DFT results

Formula  Case  Method  Remark  Average back-bond ICOHP to Si before surface modification (bonds that stay intact, surface Si that receives 1 added Br) [eV]  Average back-bond ICOHP to Si after surface modification (unbroken bonds, surface Si with 1 added Br) [eV]
clean p(2×2)-reconstructed Si(100) surface with asymmetric (buckled) dimers after uptake of 8.5 Br atoms/nm²  surface unit cell of 1.18 nm²  r²SCAN+rVV10  a rebuilt layer, which a real surface needn't reach; from a provisional projection  -5.62  -5.14